First-principles data

We ran DFT-PBEsol on CCrNbSi (Pmm2) and found that its min. optical phonon freq. at Γ (imag. as negative) is 119.7 1/cm.
When Al2Ga3N3P2 (R3m) is calculated with rev-vdW-DF2, the cell volume per atom is 14.8 Å³/atom.
When Al3La2O9Y (P-3m1) (-0.8% uniaxial strain along [11-20]) is calculated with AM05, the electron effective mass is 0.51 mₑ.
We ran DFT (LDA) on HfTiO4 (I-4m2) (+1% biaxial strain in the (110) plane) and found that its cell volume per atom is 12.4 Å³/atom.